Computed values

| formula | space group | method | remark | result | experiment |
|---|---|---|---|---|---|
| SbP₃Se₉ | Cc, no. 9 | r²SCAN+rVV10 | - | EFG Vzz (Sb) -18.1 ×10²¹ V/m²; EFG asymmetry parameter η at the Sb site 0.24; modulus of the antimony nuclear quadrupole coupling e²Qq/h 237 MHz; highest ν_NQR(Sb) 70.4 MHz | - |
| LaPuO₅ | C2/c, no. 15 | r²SCAN+U | - | mean Bader charge on lanthanum atoms 2.26 e; mean Bader charge on plutonium atoms 2.81 e; mean Bader charge on oxygen atoms -1.01 e | - |
| La₂Fe₂Ga | Immm, no. 71 | DFT-r2SCAN | - | largest sphere-integrated spin magnetic moment 2.76 μB | - |
| NOF (nitrosyl fluoride) | P2₁2₁2₁, no. 19 | r²SCAN+rVV10 | - | electron occupation of the 2p subshell per nitrogen atom 2.5; mean energy of the filled nitrogen 2p states measured from the valence band edge -6.31 eV; electron occupation of the 2p subshell per oxygen atom 3.9; mean energy of the filled oxygen 2p states measured from the valence band edge -6.29 eV; electron occupation of the 2p subshell per fluorine atom 5.5; mean energy of the filled fluorine 2p states measured from the valence band edge -0.91 eV | - |
| Zr₅Zn₃In | P6₃/mcm, no. 193 | DFT-r2SCAN | - | mean Bader charge on zirconium atoms 0.88 e; mean Bader charge on zinc atoms -1.25 e; mean Bader charge on indium atoms -0.65 e | - |
| V3C | Pmmn | DFT-r2SCAN | - | average interband ε₂ between 800 and 2500 nm 43 | - |
| Sr₂PdZn₃Ga₄ | P4̄m2, no. 115 | DFT-r2SCAN | - | width of the energy range where the principal components of Re ε differ in sign 0.00 eV; average interband ε₂ between 800 and 2500 nm 36 | - |
| Mn₂RhZn | F4̄3m, no. 216 | DFT-r2SCAN | - | largest sphere-integrated spin magnetic moment 3.79 μB | - |
| magnetoplumbite-type PbGa₁₂O₁₉ | - | DFT-r2SCAN | - | conduction-band effective mass 0.39 m₀ | - |
| RuRh₂Ge₄ | C2/m, no. 12 | DFT-r2SCAN | - | shear modulus of elasticity 62.9 GPa; Young modulus 162 GPa; Poisson ratio (ν) 0.29; crystallographic density Dx 8.40 g/cm^3; inverse volume compressibility 123 GPa; universal anisotropy index A^U 0.92 | - |
| CrMn₂₂C₆ | Fm3̄m, no. 225 | DFT-r2SCAN | - | dNN(Mn–C) 2.05 Å; shortest Mn–Mn distance 2.43 Å; dNN(Cr–Mn) 2.56 Å | - |
| K2PbHgBr6 | R3 | r²SCAN+rVV10 | - | dNN(Hg–Br) 2.77 Å; dNN(Pb–Br) 2.95 Å; dNN(K–Br) 3.23 Å | - |
| Sr4PdGa | C2/c | DFT-r2SCAN | - | N_4d(EF) of Sr in states/(eV·Sr atom) 0.46; N_4d(EF) of Pd in states/(eV·Pd atom) 0.044; N_4s(EF) of Ga in states/(eV·Ga atom) 0.019; N_4p(EF) of Ga in states/(eV·Ga atom) 0.81 | - |
| Ag₂MgP₂S₆ | C2/c, no. 15 | r²SCAN+rVV10 | - | formation energy -0.57 eV/atom | - |
| Sr₃LaV₄O₁₂ | I4/m, no. 87 | r²SCAN+U | - | mean Bader charge on strontium atoms 1.63 e; mean Bader charge on lanthanum atoms 2.16 e; mean Bader charge on vanadium atoms 2.14 e; mean Bader charge on oxygen atoms -1.30 e | - |
| CoTh₂Br₂ | C2/m, no. 12 | r²SCAN+rVV10 | - | dNN(Co–Th) 2.66 Å; dNN(Th–Br) 3.11 Å | - |
| VMnRu₄Si₂ | R3̄m, no. 166 | DFT-r2SCAN | - | magnetic moment 0.48 Bohr magnetons per atom | - |
| EuDy₂S₄ | Pnma, no. 62 | r²SCAN shifted to the HSE06 gap | - | long-wavelength limit of the optical refractive index n∞ 2.45; high-frequency dielectric constant 6.01; refractive index at 589 nm 2.43; birefringence in the long-wavelength limit 0.173; Δn at 589 nm 0.288; absorption threshold for vertical transitions at α = 1 μm⁻¹ 1.64 eV | - |
| ZrTi₂Al₂ | P4/mbm, no. 127 | DFT-r2SCAN | - | mean Bader charge on zirconium atoms 0.70 e; mean Bader charge on titanium atoms 0.82 e; mean Bader charge on aluminum atoms -1.17 e | - |
| SrLaNi2 | Amm2 | DFT-r2SCAN | - | mean Bader atomic volume of strontium 22.1 Å^3; mean Bader atomic volume of lanthanum 27.7 Å^3; mean Bader atomic volume of nickel 25.4 Å^3 | - |
| Ag₂TaV₂Se₆ | C2/m, no. 12 | DFT-HSE06 | - | calculated minimum direct band gap 0.90 eV; calculated band-gap energy (incl. SOC) 0.73 eV | - |
| Rb₂LiUCl₆ | Fm3̄m, no. 225 | r²SCAN+U | - | electron occupation of the 4p subshell per rubidium atom 6.0; mean energy of the filled rubidium 4p states measured from the valence band edge -12.06 eV; electron occupation of the 6d subshell per uranium atom 1.8; electron occupation of the 5f subshell per uranium atom 3.3; mean energy of the filled uranium 5f states measured from the valence band edge -0.15 eV; electron occupation of the 3p subshell per chlorine atom 5.6 | - |
| YMnSe₃ | Pnma, no. 62 | DFT-r2SCAN | - | EFG Vzz (Y) -2.08 ×10²¹ V/m²; EFG asymmetry parameter η at the Y site 0.71; EFG Vzz (Mn) 1.46 ×10²¹ V/m²; EFG asymmetry parameter η at the Mn site 0.63; modulus of the manganese nuclear quadrupole coupling e²Qq/h 11.7 MHz; highest ν_NQR(Mn) 3.28 MHz | - |
| Pd₅Cu₇ | C2/m, no. 12 | DFT-r2SCAN | - | atomic volume 13.0 A^3/atom | - |
| Ag₂In₂GeSe₆ | Cc, no. 9 | r²SCAN+rVV10 shifted to the HSE06 gap | - | index of refraction for b-polarized light (589 nm) 2.94; refractive index at 589 nm at 19° to the c axis 2.98; principal refractive index at 589 nm (39° from a) 3.07 | - |
| Nb₄V₃Mo₄ | C2/m, no. 12 | DFT-r2SCAN | - | ε″ (interband, 3 eV) 20; ε″ (interband, 5 eV) 16 | - |
| Co2O(PO4) | I41/amd | r²SCAN+U | - | mean Bader atomic volume of cobalt 8.5 Å^3; mean Bader atomic volume of phosphorus 2.8 Å^3; mean Bader atomic volume of oxygen 13.4 Å^3 | - |
| Ag₂GeS₃ | Cmc2₁, no. 36 | DFT-r2SCAN | - | shear modulus of elasticity 14.4 GPa; Young modulus 39.8 GPa; Poisson ratio (ν) 0.38; crystallographic density Dx 4.76 g/cm^3; inverse volume compressibility 55.5 GPa; universal anisotropy index A^U 0.26 | density 4.82 g/cm³ (orthorhombic, experimental) |
| C₁₁H₉ClN₄O₄ | P1̄, no. 2 | DFT-HSE06 | - | calculated energy band gap 3.31 eV | - |
| Li₃LaY₂Te₆ | C2/m, no. 12 | r²SCAN+rVV10 | - | EFG Vzz (La) 0.97 ×10²¹ V/m²; EFG asymmetry parameter η at the La site 0.48; modulus of the lanthanum nuclear quadrupole coupling e²Qq/h 4.83 MHz; highest ν_NQR(La) 1.01 MHz; EFG Vzz (Y) -0.41 ×10²¹ V/m²; EFG asymmetry parameter η at the Y site 0.40 | - |
| LiSrP | P6₃/mmc, no. 194 | r²SCAN with spin–orbit coupling | - | SO split-off energy 0.066 eV; SOC-induced valence-band spin splitting 0.00 meV; α (VB spin splitting) 0.00 eV Å; conduction-band spin splitting Δc 0.00 meV; conduction-band spin-splitting constant α 0.00 eV Å | - |
| Ba₂CaIr | Immm, no. 71 | r²SCAN+rVV10 | metallic, and in good metals electrons carry most of the heat | bulk-to-shear modulus ratio 1.57; longitudinal wave speed cL 2.47 km s⁻¹; vt 1.45 km s⁻¹; Debye sound velocity vD 1.60 km s⁻¹; Debye temperature (ΘD) 137 K; κ_min 0.25 W m-1 K-1 | - |